| Compound | Space group | System | Method | Remark | Result |
|---|---|---|---|---|---|
| InGaAlSb3 | Imm2 | sheared by +3% between the [010] and [100] axes | PET-OMat-S (machine-learned potential) | - | energy relative to the unstrained cell 1.498 meV/atom; shear stress 0.486 GPa |
| In2AlGaN4 | Cm | ε_biax = +0.5% in the (100) plane | PET-OMat-S (machine-learned potential) | - | energy relative to the unstrained cell 0.637 meV/atom; mean in-plane stress, positive in tension 1.502 GPa |
| CaCl2-type CaBr2 | Pnnm | -0.5% uniaxial strain along [010] | DFT-PBE | - | energy relative to the unstrained cell 0.038 meV/atom; uniaxial stress, positive in tension -0.072 GPa |
| InGa2Al3N6 | Cm | ε_biax = +2.4% in the (010) plane | PET-OMat-S (machine-learned potential) | - | energy relative to the unstrained cell 14.66 meV/atom; mean in-plane stress, positive in tension 8.153 GPa |
| W2CuAl5 | P4/mmm | (110) biaxial strain, ε∥ = +1.6%, ε⊥ = 0 | PET-MAD-S 1.6 (machine-learned potential) | - | energy relative to the unstrained cell 8.973 meV/atom; mean in-plane stress, positive in tension 6.070 GPa |
| MnCoPd3Ni3 | P-4m2 | uniaxial strain ∥ [001]: +2%, transverse dimensions constant | SevenNet-l3i5 (machine-learned potential) | - | energy relative to the unstrained cell 3.739 meV/atom; uniaxial stress, positive in tension 4.541 GPa |
| rhombohedral Al4C3 | - | ε_biax = +3% in the (0001) plane | DFT-PBE | - | energy relative to the unstrained cell 25.17 meV/atom; mean in-plane stress, positive in tension 10.88 GPa |
| Ga2TeSe | - | two-dimensional structure, uniaxial strain of +2% parallel to the shortest primitive vector, no Poisson relaxation | PET-OMat-S (machine-learned potential) | - | energy relative to the unstrained cell 2.610 meV/atom; uniaxial stress, positive in tension 1.179 N/m |
| ZrTiO4 | Cmmm | uniaxial strain ∥ [001]: -1.5% | PET-MAD-S 1.6+D3(BJ) (machine-learned potential) | - | energy relative to the unstrained cell 3.146 meV/atom; uniaxial stress, positive in tension -5.744 GPa |
| marcasite-type RuSb2 | Pnnm | +2.4% biaxial strain in the (001) plane, other dimensions held | DFT-PBE | - | energy relative to the unstrained cell 23.68 meV/atom; mean in-plane stress, positive in tension 6.871 GPa |
| RuCo5 | C2/m | ε_biax = -3% in the (100) plane | DFT-PBEsol | doubtful | energy relative to the unstrained cell 35.83 meV/atom |
| MgH2MoO5 | P-1 | uniaxial strain ∥ [001]: +2%, transverse dimensions constant | MACE-MPA-0+D3(BJ) (machine-learned potential) | - | energy relative to the unstrained cell 1.675 meV/atom; uniaxial stress, positive in tension 2.126 GPa |
| Pb2ZrSnO6 | Pmm2 | uniaxial strain ∥ [100]: +0.75% | DFT-PBE | - | energy relative to the unstrained cell 0.409 meV/atom; uniaxial stress, positive in tension 1.363 GPa |
| Zr2Fe | I4/mcm | +3.38% shear strain between [001] and [110] | PET-OMat-S (machine-learned potential) | - | energy relative to the unstrained cell 1.202 meV/atom; shear stress 0.590 GPa |
| D019 YAl3 | - | ε_biax = -1.2% in the (0001) plane | DFT-r2SCAN | doubtful | energy relative to the unstrained cell 3.046 meV/atom |
| SnGe | I-4m2 | +1.2% uniaxial strain along [110] | DFT-PBEsol | doubtful | energy relative to the unstrained cell 1.117 meV/atom |
| K2HgO2 | I4/mmm | uniaxial strain ∥ [110]: +0.5% | DFT-PBEsol | - | energy relative to the unstrained cell 0.023 meV/atom; uniaxial stress, positive in tension 0.226 GPa |
| Mg2Zn2S3Se | P3m1 | ε_biax = -1.6% in the (0001) plane | DFT-PBEsol | - | energy relative to the unstrained cell 4.278 meV/atom; mean in-plane stress, positive in tension -1.917 GPa |
| YGaAlN3 | Cm | uniaxial strain ∥ [001]: +0.75% | PET-MAD-S 1.6+D3(BJ) (machine-learned potential) | - | energy relative to the unstrained cell 0.494 meV/atom; uniaxial stress, positive in tension 1.602 GPa |
| HfSSe | - | two-dimensional structure, strained +2.4% along both in-plane axes | DFT-PBEsol | - | energy relative to the unstrained cell 11.97 meV/atom; mean in-plane stress, positive in tension 2.034 N/m |
| Nb4S5Se3 | P3m1 | ε_biax = +2% in the (0001) plane | r2SCAN+D3(BJ) | - | energy relative to the unstrained cell 11.15 meV/atom; mean in-plane stress, positive in tension 4.281 GPa |
| Ru4GeSi3 | R3 | uniaxial strain ∥ [0001]: +2.4%, transverse dimensions constant | DFT-PBEsol | - | energy relative to the unstrained cell 8.838 meV/atom; uniaxial stress, positive in tension 8.862 GPa |
| Li2SrGeS4 | I-42m | +1.6% biaxial strain in the (001) plane, other dimensions held | PET-MAD-S 1.6 (machine-learned potential) | - | energy relative to the unstrained cell 3.675 meV/atom; mean in-plane stress, positive in tension 1.678 GPa |
| orthorhombic Ta3N5 | - | ε_biax = +0.8% in the (001) plane | DFT-PBE | - | energy relative to the unstrained cell 2.407 meV/atom; mean in-plane stress, positive in tension 3.832 GPa |
| MoSe2 | - | sheet, +1% biaxial strain in its plane | Stillinger-Weber (force field) | - | energy relative to the unstrained cell 2.629 meV/atom; mean in-plane stress, positive in tension 1.298 N/m |
| ScSi2NbO8 | I-4m2 | (001) biaxial strain, ε∥ = +3.6%, ε⊥ = 0 | MACE-MPA-0 (machine-learned potential) | - | energy relative to the unstrained cell 30.08 meV/atom; mean in-plane stress, positive in tension 10.90 GPa |
| TaSi5C6 | P3m1 | (0001) biaxial strain, ε∥ = +3%, ε⊥ = 0 | DFT-PBE | doubtful | energy relative to the unstrained cell 30.30 meV/atom |
| Zn2SeTe | P-4m2 | (100) biaxial strain, ε∥ = +1%, ε⊥ = 0 | DFT-PBEsol | - | energy relative to the unstrained cell 1.399 meV/atom; mean in-plane stress, positive in tension 1.300 GPa |
| Pt3NiAl4 | R3 | ε_biax = -0.5% in the (0001) plane | PET-OMAD-S (machine-learned potential) | - | energy relative to the unstrained cell 0.623 meV/atom; mean in-plane stress, positive in tension -1.444 GPa |
| LaTaO4 | Cmc2_1 | ε_biax = +1.5% in the (001) plane | PET-MAD-S 1.6 (machine-learned potential) | - | energy relative to the unstrained cell 4.348 meV/atom; mean in-plane stress, positive in tension 3.384 GPa |
| AuAlSb4O12 | P2/m | ε_biax = -0.8% in the (010) plane | DFT-PBE | - | energy relative to the unstrained cell 0.860 meV/atom; mean in-plane stress, positive in tension -1.359 GPa |
| thiospinel Co3S4 | - | (110) biaxial strain, ε∥ = +1.5%, ε⊥ = 0 | PET-MAD-S 1.6 (machine-learned potential) | - | energy relative to the unstrained cell 5.861 meV/atom; mean in-plane stress, positive in tension 4.196 GPa |